Calculated properties

* trigonal Sc4Mn7Al (space group P-3m1, No. 164), uniaxial strain ε = -2% along [11-20]: PET-OMAD-S (machine-learned potential) energy relative to the unstrained cell 2.323 meV/atom, uniaxial stress, positive in tension -2.742 GPa
* rhombohedral InGa5AlSb7 (space group R3m, No. 160), (10-10) biaxial strain, ε = +2.4%: PBE energy relative to the unstrained cell 9.378 meV/atom, mean in-plane stress, positive in tension 2.004 GPa
* monoclinic GaAlO3 (space group C2/m, No. 12), -3% (001) biaxial strain, out-of-plane dimension fixed: PET-MAD-S 1.6 (machine-learned potential) energy relative to the unstrained cell 26.87 meV/atom, mean in-plane stress, positive in tension -15.29 GPa
* w-BAs, (0001) biaxial strain, ε = +2%: CHGNet 0.3.0 (machine-learned potential) energy relative to the unstrained cell 5.890 meV/atom, mean in-plane stress, positive in tension 3.193 GPa
* WMoO6, sheet, +2.4% biaxial strain in its plane: PET-OMat-S (machine-learned potential) energy relative to the unstrained cell 14.47 meV/atom, mean in-plane stress, positive in tension 4.963 N/m
* hexagonal La2O2S (space group P-3m1), +4.5% shear strain between [11-20] and [1-100]: MACE-MPA-0 (machine-learned potential) energy relative to the unstrained cell 4.923 meV/atom, shear stress 1.766 GPa
* BaPbTiSnO6 (space group F-43m), +2.4% uniaxial strain along [001], other dimensions held: PET-OMAD-S (machine-learned potential) energy relative to the unstrained cell 6.021 meV/atom, uniaxial stress, positive in tension 5.932 GPa
* monoclinic Cd2HgZn2S5 (space group Cm, No. 8), uniaxial [010] strain of +1%, laterally clamped: Stillinger-Weber (force field) energy relative to the unstrained cell 0.903 meV/atom, uniaxial stress, positive in tension 1.292 GPa
* In3AlO6 (space group R3), -2.4% biaxial strain in the (0001) plane: MACE-MPA-0 (machine-learned potential) energy relative to the unstrained cell 15.54 meV/atom, mean in-plane stress, positive in tension -8.928 GPa
* rhombohedral LaY4N5 (space group R-3m, No. 166), (0001) biaxial strain, ε = +2%: PBE energy relative to the unstrained cell 12.14 meV/atom, mean in-plane stress, positive in tension 6.095 GPa
* Pt5InP (space group P4/mmm), -1.5% biaxial strain in the (001) plane: MACE-MPA-0 (machine-learned potential) energy relative to the unstrained cell 6.962 meV/atom, mean in-plane stress, positive in tension -4.805 GPa
* 8H-SiC, +3% (10-10) biaxial strain, out-of-plane dimension fixed: EDIP (force field) energy relative to the unstrained cell 31.93 meV/atom, mean in-plane stress, positive in tension 15.85 GPa
* monoclinic Ga8P3As3Sb2 (space group Pm, No. 6), +3.6% [001]/[010] shear strain: PBEsol energy relative to the unstrained cell 3.132 meV/atom, shear stress 1.204 GPa
* Ru2Ir5Co5 (space group P3m1), -1.5% biaxial strain in the (0001) plane: PET-OMat-S (machine-learned potential) energy relative to the unstrained cell 10.07 meV/atom, mean in-plane stress, positive in tension -8.452 GPa
* monoclinic ScAlIn2N4 (space group P2/m, No. 10), (001) biaxial strain, ε = -2%: HSE06 (remark: doubtful: it includes the strain energy of another functional's geometry) energy relative to the unstrained cell -0.369 meV/atom
* wurtzite InN (space group P63mc, No. 186), (0001) biaxial strain, ε = +1.5%: TPSS energy relative to the unstrained cell 4.362 meV/atom, mean in-plane stress, positive in tension 3.300 GPa
* tetragonal Ba2MnVSb4 (space group I-4m2, No. 119), (001) biaxial strain, ε = +3%: MACE-MPA-0 (machine-learned potential) (remark: not the ground state) energy relative to the unstrained cell 9.585 meV/atom, mean in-plane stress, positive in tension 1.580 GPa
* pyrochlore La2Ti2O7 (space group Fd-3m), +2% biaxial strain in the (001) plane: r²SCAN energy relative to the unstrained cell 9.951 meV/atom, mean in-plane stress, positive in tension 6.053 GPa
* monoclinic Ti3VO6 (space group Pm, No. 6), uniaxial strain ε = +2% along [010]: PET-OMat-S (machine-learned potential) (remark: doubtful: it relaxed to a cell whose proportions differ from the given one's by over 8%) energy relative to the unstrained cell 2.741 meV/atom, uniaxial stress, positive in tension 3.890 GPa
* anatase (TiO2), (110) biaxial strain, ε = -2%: PBEsol energy relative to the unstrained cell 6.526 meV/atom, mean in-plane stress, positive in tension -4.417 GPa
* MoAg (space group P4/mmm), +1.2% biaxial strain in the (001) plane: AM05 (remark: doubtful) energy relative to the unstrained cell 5.729 meV/atom
* trigonal ordered Si0.5Ge0.25Sn0.25 (space group P3m1, No. 156), (0001) biaxial strain, ε = +1.5%: PET-OMAD-S (machine-learned potential) energy relative to the unstrained cell 4.488 meV/atom, mean in-plane stress, positive in tension 1.982 GPa
* cubic Mo4GaTe8 (space group F-43m, No. 216), +2% (001) biaxial strain, out-of-plane dimension fixed: PET-OMat-S (machine-learned potential) energy relative to the unstrained cell 8.659 meV/atom, mean in-plane stress, positive in tension 2.561 GPa
* rhombohedral ordered In0.5Ga0.5N (space group R3m, No. 160), uniaxial strain ε = -1% along [0001]: GFN1-xTB (tight binding) energy relative to the unstrained cell 0.573 meV/atom, uniaxial stress, positive in tension -1.237 GPa